{"compound": "Al4Ni3Pt", "space_group": "#139", "system": "neutral Vac_Al center (next to 6 Al, 6 Ni and 2 Pt), 32-atom cell, from the pure elements", "method": "r²SCAN", "formation energy [eV]": 2.4}